Simulation summary

1. MoP in P-6m2, freestanding 0.65-nm-thick (11-20)-oriented thin film, 4-atomic-layer film with current flowing along [0001] at 300 K: r2SCAN (remark: not checked against measurements) ballistic-limit G/W (chemical potential shift Δμ = -0.2 eV) 7.14 G₀/nm, ballistic-limit G/W (chemical potential shift Δμ = -0.1 eV) 5.61 G₀/nm, ballistic-limit G/W (chemical potential shift Δμ = +0.1 eV) 4.95 G₀/nm, ballistic-limit G/W (chemical potential shift Δμ = +0.2 eV) 5.40 G₀/nm
2. Mo₃Al in Pm-3n, freestanding 0.75-nm-thick (111)-oriented thin film, 11-atomic-layer slab, Al termination on both surfaces, 300 K, current ∥ [1-21]: PBEsol on rescaled r²SCAN geometries (remark: not checked against measurements) ballistic-limit G/W (chemical potential shift Δμ = -0.2 eV) 2.45 G₀/nm, ballistic-limit G/W (chemical potential shift Δμ = -0.1 eV) 2.07 G₀/nm, ballistic-limit G/W (chemical potential shift Δμ = +0.1 eV) 3.41 G₀/nm, ballistic-limit G/W (chemical potential shift Δμ = +0.2 eV) 2.70 G₀/nm
3. MoSi2 in I4/mmm, free-standing 0.78 nm thick (001) film, 6 atomic layers, both faces Si-terminated and cut 1.29 Å above the next Mo layer, with 9.7 O atoms/nm² adsorbed in an ordered layer on the top face, 300 K, current along [010]: r2SCAN (remark: not checked against measurements; partly reconstructed from the ideal cut) ballistic-limit G/W (chemical potential shift Δμ = -0.2 eV) 4.24 G₀/nm, ballistic-limit G/W (chemical potential shift Δμ = -0.1 eV) 3.55 G₀/nm, ballistic-limit G/W (chemical potential shift Δμ = +0.1 eV) 3.09 G₀/nm, ballistic-limit G/W (chemical potential shift Δμ = +0.2 eV) 3.93 G₀/nm
4. TiSi₂ in Fddd, freestanding 1.7-nm-thick (001)-oriented thin film, a < b < c, 8 atomic layers thick, T = 300 K, transport along [100]: RPBE on rescaled r²SCAN geometries (remark: not checked against measurements) ballistic-limit G/W (chemical potential shift Δμ = -0.2 eV) 11.5 G₀/nm, ballistic-limit G/W (chemical potential shift Δμ = -0.1 eV) 11.4 G₀/nm, ballistic-limit G/W (chemical potential shift Δμ = +0.1 eV) 12.9 G₀/nm, ballistic-limit G/W (chemical potential shift Δμ = +0.2 eV) 14.3 G₀/nm